Formula	Space group	Functional	Volume per atom [Å³/atom]
PdAgO$_2$	#10	PBEsol	13
Rb$_2$GeCl$_3$Br	#42	HSE06	34